{"compound": "In-Ga-Zn oxide (amorphous, 3:1:1 metal atomic ratio)", "system": "Zn atom (neighbours O at 1.94, 2.00 and 2.00 Å; H at 1.93 Å; nearest metal In at 3.09 Å; 1.93 Å from the defect) at an O vacancy holding one H (charge +1; as H on metal; the missing O was bonded to 2 In and 2 Zn; nearest metals Zn at 2.0 Å, In at 2.1 Å, In at 2.4 Å, Zn at 2.6 Å and Zn at 3.1 Å)", "method": "r²SCAN ΔSCF", "remark": "not checked against measurements; a learned potential made the glass; without the cell's charged background, about 0.2 eV higher per unit of positive charge", "Zn 2p chemical shift in binding energy, referenced to the average of all Zn sites in the defect-free film [eV]": 0.27}
{"compound": "(-121) twin plane in monoclinic HfO2", "method": "r2SCAN meta-GGA", "remark": "not checked against measurements", "work of separation [J m⁻²]": 1.91}